DFT results

crystal & case & method & remark & result \\
\hline
clean tungsten (110) surface & dimethylbis(methylcyclopentadienyl)hafnium adsorbed on a full inhibitor layer of acetic acid (bound by AcOH → C2H3O2* + ½ H2; 7.4 per nm²), 1.48 nm² cell & rev-vdW-DF2//r2SCAN+rVV10 & not checked against measurements; its electronic state is in doubt & adsorption energy of the intact molecule, negative when bound -0.40 eV \\
a-SiO$_{2}$ (4.1 OH/nm²) & reaction [C4H12NSi]* + RuCpEt(CO)2 → [C4H12NSi]Ru(C5H5)Et(CO)* + CO (RuCpEt(CO)2 = dicarbonyl(cyclopentadienyl)(ethyl)ruthenium) at a full inhibitor layer of bis(dimethylamino)dimethylsilane (bound by SiMe2(NMe2)2 + H* → SiC4H12N* + C2H7N; 2.1 per nm²), 1.45 nm² cell & ωB97M-V//r2SCAN+rVV10 & not checked against measurements; one patch of a glass that a learned potential made; the slab has a lower form & energy of the adsorbed products relative to the separated reactants 0.45 eV; energy of the separated products relative to the separated reactants 0.64 eV \\
clean copper (111) surface & reaction Co(CO)3(NO) → Co(CO)3* + NO* at a full inhibitor layer of butanethiol (bound by BuSH → C4H9S* + ½ H2; 6.1 per nm²), 1.48 nm² cell, gas at 10 Pa & transition-state theory on r2SCAN+rVV10 & not checked against measurements; from a constrained structure, not a true saddle; the inhibitors move aside, over an unknown barrier; with estimated vibrations & activation energy for reaction out of the adsorbed state from the Arrhenius equation at 250 °C 3.02 eV; log10 of the frequency factor for reaction of the adsorbed molecule in s⁻¹ at 250 °C 12.3; log10 of the surface reaction rate constant relative to the adsorbed state, k in s⁻¹, T = 250 °C -16.8; lg of the reactive collision probability at the surface at 250 °C -31.6 \\
amorphous HfO2 with 6.7 OH per nm² & reaction [C8H17O3P]H* + Hf(NMe2)4 → [C8H17O3P]Hf(NMe2)3* + HNMe2 (Hf(NMe2)4 = tetrakis(dimethylamido)hafnium) at a full inhibitor layer of octylphosphonic acid (bound by OctPO3H2 + OH* → PC8H17O3* + H* + H2O; 5.0 per nm²), less one molecule per cell,, 1.19 nm² cell & r2SCAN+rVV10 & not checked against measurements; from a constrained structure, not a true saddle; one patch of a glass that a learned potential made; the reference layer relaxed to a lower form & apparent activation energy relative to the separated reactants 3.58 eV; ΔE‡ (from the adsorbed state) 4.31 eV \\
OH-terminated disordered RuO$_{2}$ layer on Ru(0001) at 3.8 OH/nm², modelling native ruthenium oxide & reaction C4H12NOSi* + H2 → C4H13NOSi + H* at a full inhibitor layer of bis(dimethylamino)dimethylsilane (bound by SiMe2(NMe2)2 + H* → SiC4H12N* + C2H7N; 1.9 per nm²), 1.57 nm² cell, gas at 10 Pa & transition-state theory on r2SCAN+rVV10 & this method missed its lab check on layers' densities and losses; one patch of a glass that a learned potential made; the reference surface relaxed to a lower form; the surface rearranged as it relaxed & activation energy for reaction out of the adsorbed state from the Arrhenius equation at 250 °C 0.28 eV; log10 of the frequency factor for reaction of the adsorbed molecule in s⁻¹ at 250 °C 11.6; log10 of the surface reaction rate constant relative to the adsorbed state, k in s⁻¹, T = 250 °C 9.0; log10 k$_{r}$ (reverse reaction, k$_{r}$ in s⁻¹) at 250 °C 6.1; −k$_{B}$ d ln k$_{des}$/d(1/T) of the gaseous product at 250 °C 1.49 eV; log10 of the prefactor of desorption of the gaseous product in s⁻¹ at 250 °C 19.2 \\
clean (100) surface of TiN & reaction SiMe2(C2H4CF3)(NMe2) → C7H15F3NSi* + H* (by C-H scission, with the H going to the surface's N; SiMe2(C2H4CF3)(NMe2) = (dimethylamino)dimethyl(3,3,3-trifluoropropyl)silane), 1.16 nm² cell, gas at 10 Pa & transition-state theory on r2SCAN+rVV10 & this method missed its lab check on sticking probabilities; crowded by its periodic images; the product can fall back, so it assumes a further step that takes 1 s; with estimated vibrations & log10(r$_{net}$ / s⁻¹) per site at 150 °C, competing reactions neglected -9.8; log10(r$_{net}$ / s⁻¹) per site at 250 °C, competing reactions neglected -11.2; log10(r$_{net}$ / s⁻¹) per site at 350 °C, competing reactions neglected -12.2; log10(r$_{net}$ / s⁻¹) per site at 450 °C, competing reactions neglected -12.9 \\
amorphous Si$_{3}$N$_{4}$ slab terminated by F (4.3 per nm²) and NH (4.3 per nm²) & reaction Hf(OtBu)4 → Hf(OtBu)3* + OtBu* (opening one of the surface's Si-N bonds; Hf(OtBu)4 = tetrakis(tert-butoxo)hafnium), 1.16 nm² cell, gas at 10 Pa & transition-state theory on rev-vdW-DF2//r2SCAN+rVV10 & this method missed its lab check on sticking probabilities; a higher saddle may lie on the way; crowded by its periodic images; its edge-sharing tetrahedra may be unusually reactive; one patch of a glass that a learned potential made; the slab has a lower form; with estimated vibrations & log10 of the surface reaction rate constant relative to the adsorbed state, k in s⁻¹, T = 250 °C 5.3 \\
a-Al$_{2}$O$_{3}$ (7.2 OH/nm²) & bis(acetylacetonato)dioxomolybdenum adsorbed on a full inhibitor layer of acetic acid (bound by AcOH + OH* → C2H3O2* + H2O; 5.4 per nm²), 1.11 nm² cell & transition-state theory on optB88-vdW//r2SCAN+rVV10 & not checked against measurements; crowded by its periodic images; one patch of a glass that a learned potential made; the reference layer relaxed to a lower form; the slab has a lower form; with estimated vibrations & molecular desorption activation energy from the local Arrhenius slope at 250 °C 1.08 eV; log10[k$_{des}$,mol (s⁻¹)] at 150 °C 5.7; log10[k$_{des}$,mol (s⁻¹)] at 250 °C 8.2; log10[k$_{des}$,mol (s⁻¹)] at 350 °C 9.8 \\
clean molybdenum (110) surface & reaction [C5H14NSi]* + Mo(MeCp)(CO)2(NO) → MeCp* + [C5H14NSi]Mo(CO)2(NO)* (Mo(MeCp)(CO)2(NO) = dicarbonyl(methylcyclopentadienyl)(nitrosyl)molybdenum) at a full inhibitor layer of (dimethylamino)trimethylsilane (bound by SiMe3(NMe2) → SiC5H14N* + ½ H2; 2.0 per nm²), 1.54 nm² cell, gas at 10 Pa & transition-state theory on optB88-vdW//r2SCAN+rVV10 & not checked against measurements; from a constrained structure, not a true saddle; with estimated vibrations & log10 of the surface reaction rate constant relative to the adsorbed state, k in s⁻¹, T = 250 °C -10.6 \\
clean ruthenium (0001) surface & reaction Hf(NMe2)4 → Hf(NMe2)3* + NMe2* (Hf(NMe2)4 = tetrakis(dimethylamido)hafnium) at a full inhibitor layer of phenol (bound by phenol → C6H5O* + ½ H2; 2.5 per nm²), 1.57 nm² cell, gas at 10 Pa & transition-state theory on optB88-vdW//r2SCAN+rVV10 & not checked against measurements; from a constrained structure, not a true saddle; the inhibitors move aside, over an unknown barrier; with estimated vibrations & log10 of the surface reaction rate constant relative to the adsorbed state, k in s⁻¹, T = 250 °C -5.9 \\
clean cobalt (0001) surface & dicobalt hexacarbonyl tert-butylacetylene adsorbed, 1.47 nm² cell, gas at 10 Pa & transition-state theory on rev-vdW-DF2//r2SCAN+rVV10 & this method missed its lab check on desorption & log10 of the equilibrium fractional coverage by the intact molecule at 250 °C, ignoring reactions 0.0 \\
amorphous WO3 with 4.1 OH per nm² (a model of tungsten's native oxide) & reaction O-H* + HfCl4 → O-HfCl3* + HCl at a full inhibitor layer of butylphosphonic acid (bound by BuPO3H2 + OH* → PC4H10O3* + H2O; 1.4 per nm²), 1.46 nm² cell & HSE06-D3(BJ)//r2SCAN+rVV10 & not checked against measurements; one patch of a glass that a learned potential made & apparent activation energy relative to the separated reactants -0.52 eV; ΔE‡ (from the adsorbed state) 0.77 eV; change in transition-state energy on inhibition, inhibited minus uninhibited, most favourable site on each surface 0.35 eV; energy of the adsorbed products relative to the separated reactants -1.26 eV; energy of the separated products relative to the separated reactants -0.87 eV \\
w-CoO(0001) with a bridging OH density of 5.7 × 10¹⁴ cm⁻² (Co native oxide model) & reaction [C4H9O3P]H* + HfCl4 → [C4H9O3P]HfCl3* + HCl at a full inhibitor layer of butylphosphonic acid (bound by BuPO3H2 → PC4H10O3* + H*; 2.8 per nm²), 1.40 nm² cell, gas at 10 Pa & transition-state theory on rev-vdW-DF2//r2SCAN+rVV10 & not checked against measurements; a chelated product may be lower; from a constrained structure, not a true saddle; the rate leaves out the wait in a deeper state, so may be far too fast; the top is only an upper limit; the top may be a constrained point on the way into the layer; this method nearly closes the oxide's gap; with estimated vibrations & log10 k$_{r}$ (reverse reaction, k$_{r}$ in s⁻¹) at 250 °C 3.9 \\